Calculated properties

| formula | space group | functional | compression modulus [GPa] |
|---|---|---|---|
| C$_5$H$_4$F$_2$OS$_2$ | C2/c | rVV10 | 10 |